compound  space group  theory  remark  ΔE_mix vs. Imm2 In4AlP2Sb3 and Imm2 In4GaP2Sb3 [meV per atom]
In8AlGaP4Sb6  C2  HSE  doubtful: it includes the strain energy of another functional's geometry  0.256